First-principles data

compound; symmetry; measured; functional; enthalpy of formation [eV atom⁻¹]
sodium barium zirconium sulfide Na2BaZrS4; I-42d; -; r²SCAN; -1.83
hafnium iridium hydride HfIrH3; Cmcm; -; r²SCAN; -0.44
wurtz-stannite CdGeLi2O4; -; -; r2SCAN+rVV10; -1.97
lanthanum nitride LaN2; C2/c; -; r²SCAN; -1.05
ScTc3C; Pm-3m; -; r2SCAN+rVV10; -0.11
cesium sodium lead fluoride CsNaPbF6; F-43m; -; r²SCAN; -2.59
thorium palladium germanide ThPd2Ge2; P4/nmm; -; r²SCAN; -0.83
cesium telluride Cs2Te2; Cmmm; -; r2SCAN+rVV10; -1.08
Ca-Y-Tc compound CaYTc4; F-43m; -; GGA-PBE; 0.07
potassium silver selenide KAgSe; P63/mmc; -; r2SCAN+rVV10; -0.80
lithium rhodium hydride LiRh3H8; Pm-3m; -; GGA-PBEsol; -0.20
Ru-Be compound Ru2Be; I4/mmm; -; r²SCAN; -0.19
B3CsO8W; P1; -; r²SCAN; -2.46
indium rhodium telluride InRhTe2; P-3m1; -; r2SCAN+rVV10; -0.34
sodium lithium tantalum sulfide Na5Li4Ta3S12; I-42m; -; HSE06; -1.27
indium sesquitelluride; R-3c; In2Te3 (F-43m): formation enthalpy = -191.7 kJ/mol; r2SCAN+rVV10; -0.34